[r2SCAN meta-GGA] amorphous multicomponent oxide with In, Ga and Zn cations in a mole ratio of 1:2:1, Ga atom (bonded to 4 O; 2.55 Å from the defect) (the lower in shift of 2 such) at interstitial H (charge +1; as a hydroxyl; nearest metals Ga at 2.5 Å, Ga at 2.5 Å, In at 2.6 Å, Ga at 2.9 Å and Ga at 3.3 Å) (remark: not checked against measurements; a learned potential made the glass; without the cell's charged background, about 0.2 eV higher per unit of positive charge; with the core hole its sign may differ): initial-state Ga 1s binding-energy shift (relative to its element's mean in the defect-free film) = -0.05 eV, initial-state Ga 1s binding-energy shift (relative to the same atom without the defect) = 0.28 eV